Within r2SCAN with HSE06's shift, amorphous germanium-tellurium-selenium-sulfur (27 at.% Ge, 20 at.% Te, 41 at.% Se and 12 at.% S) (remark: a learned potential made the glass; this method failed a lab check: Tauc gap, between like materials) is found to have a theoretical optical band gap (Tauc) of 1.25 eV. Within r2SCAN, amorphous Si59K21Al10B10 oxide (remark: a learned potential made the glass) is found to have a static dielectric constant ε$_{0}$ of 5.38. Within r2SCAN+rVV10, amorphous germanium-tellurium-sulfur (15 at.% Ge, 35 at.% Te and 50 at.% S) (remark: a learned potential made the glass) is found to have a mass density (ρ) of 3.942 g/cm³, a Young's modulus E of 17.9 GPa, an average atomic coordination of 2.37, an average distance between bonded atoms of 2.402 angstrom and an energy of formation from the elements of -0.0608 eV per atom. a-Ge$_{2}$Se$_{3}$ was studied in r2SCAN+rVV10 (remark: a learned potential made the glass), where its mass density (ρ) equals 4.453 g/cm³, its Young's modulus E equals 22.2 GPa, its average atomic coordination equals 2.76, its average distance between bonded atoms equals 2.407 angstrom and its energy of formation from the elements equals -0.180 eV per atom. Within r2SCAN with HSE06's shift, a-Zn-Ge-W-O (cation ratio Zn:Ge:W = 60:26:14) (remark: a learned potential made the glass) is found to have a theoretical optical band gap (Tauc) of 3.81 eV and a n at 633 nm of 1.918. Within r2SCAN+rVV10, a-La-Ba-O (cation ratio La:Ba = 70:30) (remark: a learned potential made the glass) is found to have a mass density (ρ) of 5.885 g/cm³, a Young's modulus E of 60.0 GPa, a mean cationic coordination number ⟨CN⟩ of 5.87, an average distance between bonded atoms of 2.511 angstrom and an energy of formation from the elements of -3.42 eV per atom. amorphous antimony-tellurium-selenium (40 at.% Sb, 5 at.% Te and 55 at.% Se) was studied in r2SCAN with HSE06's shift (remark: a learned potential made the glass), where its n at 1550 nm equals 3.396. amorphous B38N38C24 at 2.347 g/cm³ was studied in r2SCAN+rVV10 (remark: a learned potential made the glass), where its Young's modulus E equals 222 GPa, its average atomic coordination equals 3.12, its average distance between bonded atoms equals 1.472 angstrom, its energy of formation from the elements equals -0.438 eV per atom and its pressure P equals 0.25 GPa. Within r2SCAN+rVV10, amorphous germanium-phosphorus-tellurium-selenium (15 at.% Ge, 15 at.% P, 35 at.% Te and 35 at.% Se) (remark: a learned potential made the glass) is found to have a mass density (ρ) of 4.586 g/cm³, a Young's modulus E of 16.5 GPa, an average atomic coordination of 2.48, an average distance between bonded atoms of 2.478 angstrom and an energy of formation from the elements of -0.00620 eV per atom. amorphous Si87B13 oxynitride with 57% N was studied in r2SCAN (remark: a learned potential made the glass), where its static dielectric constant ε$_{0}$ equals 6.35. Within r2SCAN with HSE06's shift, amorphous germanium-silicon-tellurium-selenium (46 at.% Ge, 15 at.% Si, 5 at.% Te and 34 at.% Se) (remark: a learned potential made the glass) is found to have a n at 1550 nm of 3.773. amorphous Hf-doped ZnO (21 cation % Hf) was studied in r2SCAN+rVV10 (remark: a learned potential made the glass), where its mass density (ρ) equals 6.669 g/cm³, its Young's modulus E equals 101 GPa, its mean cationic coordination number ⟨CN⟩ equals 4.59, its average distance between bonded atoms equals 2.018 angstrom and its energy of formation from the elements equals -2.14 eV per atom. Within r2SCAN, a-Si-P-O (cation ratio Si:P = 70:30) (remark: a learned potential made the glass) is found to have a static dielectric constant ε$_{0}$ of 4.37. amorphous B42Si33Y25 oxide was studied in r2SCAN (remark: a learned potential made the glass), where its static dielectric constant ε$_{0}$ equals 7.37. amorphous Ge25As5S45Te25 was studied in r2SCAN+rVV10 (remark: a learned potential made the glass), where its mass density (ρ) equals 3.784 g/cm³, its Young's modulus E equals 18.2 GPa, its average atomic coordination equals 2.56, its average distance between bonded atoms equals 2.371 angstrom and its energy of formation from the elements equals -0.155 eV per atom. Within r2SCAN+rVV10, a-Si$_{0.364}$C$_{0.636}$:H (45 at.% H, 2.298 g/cc) (remark: a learned potential made the glass) is found to have a Young's modulus E of 170 GPa, an average distance between bonded atoms of 1.814 angstrom, an energy of formation from the elements of 0.0137 eV per atom and a pressure P of 12 GPa. amorphous Ti88Nb12 oxide was studied in r2SCAN+rVV10 (remark: a learned potential made the glass), where its mass density (ρ) equals 4.005 g/cm³, its Young's modulus E equals 107 GPa, its mean cationic coordination number ⟨CN⟩ equals 5.56, its average distance between bonded atoms equals 1.935 angstrom and its energy of formation from the elements equals -3.22 eV per atom. amorphous germanium-antimony-selenium-sulfur (10 at.% Ge, 28 at.% Sb, 57 at.% Se and 5 at.% S) was studied in r2SCAN with HSE06's shift (remark: a learned potential made the glass; this method failed a lab check: Tauc gap, between like materials), where its theoretical optical band gap (Tauc) equals 1.64 eV. Within r2SCAN, a-Si-Zn-Al-O (cation ratio Si:Zn:Al = 62:22:16) (remark: a learned potential made the glass) is found to have a static dielectric constant ε$_{0}$ of 5.64. Within r2SCAN, a-Si-K-Na-O (cation ratio Si:K:Na = 54:30:16) (remark: a learned potential made the glass) is found to have a static dielectric constant ε$_{0}$ of 6.46. amorphous Ga-doped ZnO (22 cation % Ga) was studied in r2SCAN+rVV10 (remark: a learned potential made the glass), where its mass density (ρ) equals 5.361 g/cm³, its Young's modulus E equals 88.7 GPa, its mean cationic coordination number ⟨CN⟩ equals 4.18, its average distance between bonded atoms equals 1.961 angstrom and its energy of formation from the elements equals -1.65 eV per atom. Within r2SCAN with HSE06's shift, a-Zn-Ga-W-Si-O (cation ratio Zn:Ga:W:Si = 44:27:20:9) (remark: a learned potential made the glass) is found to have a theoretical optical band gap (Tauc) of 4.09 eV and a n at 633 nm of 1.895. a-Si-K-Na-O (cation ratio Si:K:Na = 50:26:24) was studied in r2SCAN with HSE06's shift (remark: a learned potential made the glass), where its theoretical optical band gap (Tauc) equals 5.23 eV and its n at 633 nm equals 1.495. Within r2SCAN with HSE06's shift, a-Hf$_{20.8}$Sc$_{14.6}$Al$_{6.2}$O$_{29.2}$N$_{29.2}$ (remark: a learned potential made the glass) is found to have a theoretical optical band gap (Tauc) of 3.47 eV and a n at 633 nm of 2.382.